DFT-r2SCAN predicts that an O atom (bonded to 1 In and 2 Ga; 3.78 Å from the defect) at interstitial H (charge -1; as a hydroxyl; nearest metals In at 2.5 Å, In at 2.7 Å, Zn at 2.7 Å, In at 2.7 Å and In at 2.9 Å) in low-density non-crystalline InGaZnO₄ (mass density 5.53 g/cm³) (remark: not checked against measurements; a learned potential made the glass; metals trap two of the electrons, and in HSE06 such forms are almost never as stable as charge +1; includes a lasting rearrangement of the glass; without the cell's charged background, about 0.2 eV higher per unit of positive charge; with the core hole its sign may differ) has an initial-state O 1s binding-energy shift (relative to its element's mean in the defect-free film) of 0.14 eV and an initial-state O 1s binding-energy shift (relative to the same atom without the defect) of -0.34 eV.